We ran transition-state theory with Eckart tunneling on PBE0-D3(BJ)//ωB97X-D3(BJ) on the gas-phase protolysis WOF4 + (CH3)3CNH2 → WO((CH3)3CNH)F3 + HF (remark: the same calculation in ωB97M-V missed its lab check on rates) and found that its log10 rate constant (cm3 molecule-1 s-1, 100 °C, high-P limit) is -17.7, its log10 rate constant (cm3 molecule-1 s-1, 200 °C, high-P limit) is -17.0, its log10 rate constant (cm3 molecule-1 s-1, 300 °C, high-P limit) is -16.5 and its log10 rate constant (cm3 molecule-1 s-1, 400 °C, high-P limit) is -16.1.
When the reaction AlF3* → AlF2* + F* on Pt(111) is calculated with r2SCAN+rVV10//rev-vdW-DF2 (remark: the same calculation in rev-vdW-DF2 missed its lab check), the activation energy (Ea) relative to the adsorbed reactant state is 1.25 eV and the transition-state level on the energy profile, with the gas-phase reactant as zero is -0.12 eV.
When H interstitial adjacent to the As-terminated GaAs(001)/Al2O3 interface (8.8 Å into the GaAs from interface 1, the upper As-terminated (001) face of GaAs against Al2O3, bonded to 1 As + 1 Ga at charge +1, bonded to 1 Ga at charge -1) is calculated with HSE06 (remark: one site in one model; this method missed its lab check), the Et − Ev (+1/-1), GaAs is 0.79 eV, the thermodynamic transition level (+1/-1), energy below the conduction band edge of GaAs is 0.46 eV, the E(+1/-1) − EV, with EV of amorphous Al2O3 is 4.71 eV and the trap depth below the conduction band of amorphous Al2O3, +1/-1 transition is 0.73 eV.
When H loss from adsorbed AlH(CH3)2 to give Al(CH3)2* and H* on the Al/Ni termination of NiAl(110) after preadsorption of 7.5 CH3/nm² (0.94 nm² cell) is calculated with RPBE//rev-vdW-DF2 (remark: this method puts whole depositions too far uphill; the layer rearranges into a lower form than its reference; an adsorbed state may be short-lived; the layer rearranges into a higher form than its reference, and a lower one may exist; the layer has a lower arrangement that the search missed), the reaction energy relative to isolated adsorbed species, without coadsorbate interactions is -0.22 eV.
We ran PBE0-D3(BJ)//ωB97X-D3(BJ) on the gas-phase addition W((CH3)3CN)2(N(CH3)2)2 + NH3 → W((CH3)3CNH)((CH3)3CN)(N(CH3)2)2(NH2) (remark: not checked against measurements) and found that its enthalpic barrier at 298 K from infinitely separated reactants along the singlet reaction path is 77.4 kJ mol⁻¹.
We ran r2SCAN on Pd substituting for N in Ti2CN (space group I41/amd) (an ordered alloy) and found that its Pd Bader charge is -0.96 e, its local magnetic moment on Pd is 0 Bohr magnetons, its trace of the relaxation volume tensor is 15.2 Å3, its shortest Pd-Ti interatomic distance is 2.37 Å, its shortest Pd-C interatomic distance is 3.03 Å and its shortest Pd-N interatomic distance is 3.05 Å.
When TaBr* dissociation to Ta* + Br* on Si-terminated TaSi2(10-12) at a preadsorbed Cl density of 3.9 nm⁻² (1.53 nm² cell) is calculated with harmonic transition-state theory on rev-vdW-DF2 (remark: this method missed its lab check on clean surfaces' barriers; the layer rearranges into a higher form than its reference, and a lower one may exist; only an estimate, as no saddle converged), the log10 of the forward rate constant in s⁻¹ at 200 °C is -7.6, the log10 of the forward rate constant in s⁻¹ at 300 °C is -4.2 and the log10 of the forward rate constant in s⁻¹ at 400 °C is -1.7.
We ran PBEsol ΔSCF on r2SCAN+rVV10 geometries on a surface N atom (bonded to 2 H and Si, and to Ga of the adsorbate; donating 2 H bonds to N; 0.1 Å above the adsorbate-free surface's top heavy atom) beside intact adsorbed GaMe3 on β-Si3N4(10-10) slab terminated by 4.5 NH2 and 4.5 NH per square nanometer of surface (coverage 0.76 per nm²) (remark: its lab check passed, but had no case like this) and found that its N 1s core-level binding energy (CLBE, from the surface's pre-adsorption vacuum level, aligned to one measured peak) is 402.57 eV and its binding energy offset of the nitrogen 1s photoemission peak from the substrate's own peak is 1.10 eV.
We ran r2SCAN+rVV10 on polar orthorhombic (Pca21) ZrO2 with Mg on 6.25% of the cation sites and Nb on 12.5% of the cation sites (stress-free, one quasi-random Zr26Nb4Mg2O64 cell, uniform polarization reversal through the tetragonal structure) (remark: not checked against measurements) and found that its transition-state energy for polarization switching, relative to the initial polar state is 31.3 meV per formula unit, its energy of the switched state referenced to the as-built state, dopants staying on the same sites is -7.4 meV per formula unit and its spontaneous polarization Ps (half the switched charge along c) is 52.3 μC cm⁻².
We ran r2SCAN on the 15 O atoms (those within 4 Å of the defect) at an O vacancy holding one H (charge -1; as H on metal; the missing O was bonded to 1 In, 1 Ga and 2 Zn; nearest metals Zn at 1.3 Å, Ga at 1.9 Å, Zn at 1.9 Å, In at 2.6 Å and Ga at 3.2 Å) in amorphous InGaZnO4 (cooled at 3 K/ps) (remark: not checked against measurements; a learned potential made the glass; it may ionize in a larger cell; metals trap two of the electrons, and in HSE06 such forms are almost never as stable as charge +1; without the cell's charged background, about 0.2 eV higher per unit of positive charge) and found that its average initial-state O 1s BE shift vs. the same atoms in the defect-free cell is -0.05 eV.
We ran PBEsol + non-self-consistent spin-orbit coupling on rescaled r2SCAN geometries on an unsupported 2.9-nm-thick nanosheet with (100) faces, made of tantalum carbide (space group Fm-3m) (13 atomic layers) and found that its Fermi-level DOS per atom is 0.306 states/(eV atom).
When an O atom (bonded to 1 In and 2 Ga; 3.75 Å from the defect) at an O vacancy (charge +2; the missing O was bonded to 1 In and 2 Ga; nearest metals In at 2.2 Å, Ga at 2.4 Å, Ga at 2.8 Å, Ga at 2.9 Å and Zn at 3.0 Å) in amorphous In-Ga-Zn-O (In:Ga:Zn = 1:3:2) is calculated with r2SCAN (remark: such values missed their lab check; a learned potential made the glass), the ¹⁷O quadrupolar coupling constant C_Q is 5.36 MHz and the EFG asymmetry parameter η is 0.72.
We ran r2SCAN on P-on-In substitution close to the interface of a pseudomorphic In0.5Ga0.5As layer on InP(001) (1.0 Å into the InP from interface 1, at a site bonded to 2 As + 2 P) (remark: one site in one model; one charge is only metastable; the same calculation in HSE06 missed its lab check) and found that its Et − Ev (+1/0), In0.5Ga0.5As is 0.38 eV and its Et − Ev (0/-1), In0.5Ga0.5As is 0.92 eV.
We ran r2SCAN+rVV10 on the reaction Zn-O + H2 → Zn-H + H-O of one molecule with one Zn-O bond in a-ZnSnO3 (at one 1.99 Å bond picked as typical, with the attacked Zn bonded to 4 O, and the leaving O to 4 Zn at angles of 90°, 109° and 113° to the bond, before the molecule comes) (remark: a learned potential made the glass) and found that its net charge on the attacked Zn by Bader partitioning is 1.31 e and its Bader effective charge of the departing O atom is -1.25 e.
We ran harmonic transition-state theory on rev-vdW-DF2 on the reaction Al(CH3CH(CH2)CH3)3Cl* → Al(CH3CH(CH2)CH3)2Cl* + CH3CH(CH2)CH3* on Al/Cu-terminated η2-CuAl(001) (axes b < c < a) (remark: this method missed its lab check on barriers) and found that its log10 of the forward rate constant in s⁻¹ at 200 °C is 5.2, its log10 of the forward rate constant in s⁻¹ at 300 °C is 6.6, its log10 of the forward rate constant in s⁻¹ at 400 °C is 7.6 and its common logarithm of the rate constant of the back reaction in s⁻¹ per site, at 300 °C and unit coverages is -1.3.
When the sublimation Ho(O2CtBu)3(s) → Ho(O2CtBu)3(g) (chain structure, space group P63/m, an ordered model of a disordered crystal) is calculated with rev-vdW-DF2 (remark: this method missed its lab check on differences between like compounds; the volume may be wrong, to judge by measurements; this functional's sublimation energies depend on the pseudopotentials), the E_sub (no ZPE or thermal corrections) is 259.2 kJ mol⁻¹ and the enthalpy change on sublimation at 298 K is 252.9 kJ mol⁻¹.